CdInSbS (R3m), at 600 K / r2SCAN+rVV10 / frequency below which heat is carried in 100 nm grains (50%) 37 cm-1 / frequency below which heat is carried in 100 nm grains (90%) 77 cm-1
Sr2CuRhO6 (I4/m), at 300 K / DFT (r2SCAN) / frequency below which heat is carried in 100 nm grains (50%) 82 cm-1 / frequency below which heat is carried in 100 nm grains (90%) 359 cm-1
H₄MgSr (Cmc2₁, No. 36), temp. 300 K / DFT (r2SCAN) / frequency below which heat is carried in 100 nm grains (50%) 87 cm-1 / frequency below which heat is carried in 100 nm grains (90%) 353 cm-1
AgScSe₂ (P2₁2₁2₁, No. 19), temp. 300 K / DFT (r2SCAN) / frequency below which heat is carried in 100 nm grains (50%) 40 cm-1 / frequency below which heat is carried in 100 nm grains (90%) 221 cm-1
Al₂Mg₂S₂Se₃ (P-3m1, No. 164), temp. 300 K / r2SCAN+rVV10 / frequency below which heat is carried in 100 nm grains (50%) 89 cm-1 / frequency below which heat is carried in 100 nm grains (90%) 139 cm-1
CdCu₂S₃SeSi (Cm, No. 8), temp. 600 K / DFT (r2SCAN) / frequency below which heat is carried in 100 nm grains (50%) 37 cm-1 / frequency below which heat is carried in 100 nm grains (90%) 72 cm-1
sigma-phase AlTa₂, temp. 600 K / DFT (r2SCAN) / frequency below which heat is carried in 100 nm grains (50%) 80 cm-1 / frequency below which heat is carried in 100 nm grains (90%) 161 cm-1
magnesium antimonate (MgSb₂O₆) (P4₂/mnm, No. 136), temp. 300 K / DFT (r2SCAN) / frequency below which heat is carried in 100 nm grains (50%) 119 cm-1 / frequency below which heat is carried in 100 nm grains (90%) 286 cm-1
rhombohedral CoZrF6 (R-3), at 300 K / r2SCAN+U / frequency below which heat is carried in 100 nm grains (50%) 69 cm-1 / frequency below which heat is carried in 100 nm grains (90%) 216 cm-1
ErO₆RuSr₂ double perovskite, temp. 600 K / DFT (r2SCAN) / frequency below which heat is carried in 100 nm grains (50%) 68 cm-1 / frequency below which heat is carried in 100 nm grains (90%) 211 cm-1
O₆RuSr₃ (R-3, No. 148), temp. 600 K / DFT (r2SCAN) / frequency below which heat is carried in 100 nm grains (50%) 52 cm-1 / frequency below which heat is carried in 100 nm grains (90%) 162 cm-1
Ga₂S₂Te (I4₁md, No. 109), temp. 600 K / r2SCAN+rVV10 / frequency below which heat is carried in 100 nm grains (50%) 37 cm-1 / frequency below which heat is carried in 100 nm grains (90%) 150 cm-1
BaO₈P₂Pt (C2/m, No. 12), temp. 300 K / DFT (r2SCAN) / frequency below which heat is carried in 100 nm grains (50%) 86 cm-1 / frequency below which heat is carried in 100 nm grains (90%) 306 cm-1
Ge7Si9 (Pm), at 300 K / DFT (r2SCAN) / frequency below which heat is carried in 100 nm grains (50%) 90 cm-1 / frequency below which heat is carried in 100 nm grains (90%) 188 cm-1
FeNa₃O₃ (P2₁/c, No. 14), temp. 300 K / r2SCAN+U / frequency below which heat is carried in 100 nm grains (50%) 73 cm-1 / frequency below which heat is carried in 100 nm grains (90%) 203 cm-1
AgSSeY (P2₁, No. 4), temp. 300 K / DFT (r2SCAN) / frequency below which heat is carried in 100 nm grains (50%) 49 cm-1 / frequency below which heat is carried in 100 nm grains (90%) 148 cm-1
neodymium niobate (NdNbO₄) (C2/c, No. 15), temp. 600 K / DFT (r2SCAN) / frequency below which heat is carried in 100 nm grains (50%) 83 cm-1 / frequency below which heat is carried in 100 nm grains (90%) 408 cm-1
Br₉Cs₃Y₂ (R-3c, No. 167), temp. 300 K / r2SCAN+rVV10 / frequency below which heat is carried in 100 nm grains (50%) 26 cm-1 / frequency below which heat is carried in 100 nm grains (90%) 211 cm-1
F₆MnPt (R-3, No. 148), temp. 600 K / r2SCAN+U / frequency below which heat is carried in 100 nm grains (50%) 55 cm-1 / frequency below which heat is carried in 100 nm grains (90%) 162 cm-1
CoCuMgO₄ (Imma, No. 74), temp. 300 K / r2SCAN+U / frequency below which heat is carried in 100 nm grains (50%) 125 cm-1 / frequency below which heat is carried in 100 nm grains (90%) 308 cm-1
SrCa4S5 (C2/m), at 300 K / DFT (r2SCAN) / frequency below which heat is carried in 100 nm grains (50%) 113 cm-1 / frequency below which heat is carried in 100 nm grains (90%) 207 cm-1
Al₄As₂BaO₁₂ (I4/m, No. 87), temp. 300 K / DFT (r2SCAN) / frequency below which heat is carried in 100 nm grains (50%) 134 cm-1 / frequency below which heat is carried in 100 nm grains (90%) 351 cm-1
O₈SnW₂ (P2/c, No. 13), temp. 300 K / DFT (r2SCAN) / frequency below which heat is carried in 100 nm grains (50%) 68 cm-1 / frequency below which heat is carried in 100 nm grains (90%) 229 cm-1
O₃RhY (Pnma, No. 62), temp. 600 K / DFT (r2SCAN) / frequency below which heat is carried in 100 nm grains (50%) 96 cm-1 / frequency below which heat is carried in 100 nm grains (90%) 426 cm-1
B2AsP (I-42d), at 600 K / DFT (r2SCAN) / frequency below which heat is carried in 100 nm grains (50%) 166 cm-1 / frequency below which heat is carried in 100 nm grains (90%) 289 cm-1
AlIn₂N₃ (Cmc2₁, No. 36), temp. 300 K / DFT (r2SCAN) / frequency below which heat is carried in 100 nm grains (50%) 99 cm-1 / frequency below which heat is carried in 100 nm grains (90%) 174 cm-1
AgBO₄Si (I-4, No. 82), temp. 300 K / DFT (r2SCAN) / frequency below which heat is carried in 100 nm grains (50%) 164 cm-1 / frequency below which heat is carried in 100 nm grains (90%) 392 cm-1
Gd₁₁O₂₄Y₅ (C2, No. 5), temp. 600 K / DFT (r2SCAN) / frequency below which heat is carried in 100 nm grains (50%) 58 cm-1 / frequency below which heat is carried in 100 nm grains (90%) 117 cm-1
Sr10FeRu4O20 (I4/m), at 300 K / r2SCAN+U / frequency below which heat is carried in 100 nm grains (50%) 71 cm-1 / frequency below which heat is carried in 100 nm grains (90%) 226 cm-1
S₂SeSr₆Te₃ (C2/m, No. 12), temp. 600 K / r2SCAN+rVV10 / frequency below which heat is carried in 100 nm grains (50%) 54 cm-1 / frequency below which heat is carried in 100 nm grains (90%) 104 cm-1
BiInTeO6 (P-31c), at 300 K / DFT (r2SCAN) / frequency below which heat is carried in 100 nm grains (50%) 66 cm-1 / frequency below which heat is carried in 100 nm grains (90%) 332 cm-1
Hf₂La₂O₅S₂ (I4/mmm, No. 139), temp. 600 K / DFT (r2SCAN) / frequency below which heat is carried in 100 nm grains (50%) 75 cm-1 / frequency below which heat is carried in 100 nm grains (90%) 310 cm-1